[optB88-vdW+U] MgB4 [Pnma, orthorhombic]: calculated widest gap near the Fermi level = 0.393 eV, calculated gap between filled and empty levels = 0.393 eV
[r2SCAN0] LaYO3 [P6/mmm], S substituting for O, 1 in 18: calculated widest gap near the Fermi level = 3.997 eV, calculated gap between filled and empty levels = 3.997 eV
[MS1] BaMg2O3 [Immm, orthorhombic], Br-on-O substitution (Br(O)) (6-fold site), 3.7% Br: calculated widest gap near the Fermi level = 3.661 eV, calculated gap between filled and empty levels = 0.000 eV
[hybrid DFT (HSE06)] 6H-ZnS, Te-on-S substitution (Te(S)) (site 1 of 3), 1 in 24: calculated widest gap near the Fermi level = 2.739 eV, calculated gap between filled and empty levels = 2.739 eV [experimental value: undoped ZnS (6H, P63mc): band gap = 3.84 eV]